monoclinic In2O8Si2Sr (space group P21/c, no. 14) | r2SCAN | electron occupation of the 5s subshell per indium atom 0.5 | occupied In 5s band centre relative to the VBM -5.18 eV | electron occupation of the 5p subshell per indium atom 0.7 | occupied In 5p band centre relative to the VBM -3.28 eV | electron occupation of the 3p subshell per silicon atom 0.9 | occupied Si 3p band centre relative to the VBM -3.66 eV
orthorhombic La5Ru2Te2 (space group Cmce, no. 64) | r2SCAN+rVV10 | resistivity × MFP, worst axis 171 ×10⁻¹⁶ Ω m² | transport spin polarization P_t -4 %
orthorhombic B3CrV (space group Cmcm, no. 63) | r2SCAN | Cr quadrupolar coupling magnitude 3.19 MHz | highest nuclear quadrupole resonance frequency of chromium 1.66 MHz
tetragonal O5S2Sc2Ti2 (space group I4/mmm, no. 139) | r2SCAN | electron band mass 0.96 mₑ